First-principles data

An O atom (in C4H9O2Sb; bonded to C and Sb; accepting an H bond from O; one of 2 alike) of the adsorbed product of the step O-Sb(OEt)2* + H → O-Sb(OEt)(OCHMe)* + H2 (earlier: Sb(OEt)3 binds at O-H and loses OEt as EtOH) on α-cristobalite SiO$_2$(101) slab with single (Q3) silanols at a coverage of 4.9 nm⁻² (θ = 0.61 nm⁻²) was studied in HSE06 ΔSCF on r²SCAN+rVV10 geometries (remark: its lab check passed, but had no case like this; the product may have lower forms; less sure, as electrons probably drifted into a level that the hole pulls down), where its O 1s BE (vs. E$_{vac}$ of the adsorbate-free surface, one-point calibration to experiment) equals 537.15 eV and its ΔBE(O 1s) vs. the substrate peak equals -0.80 eV.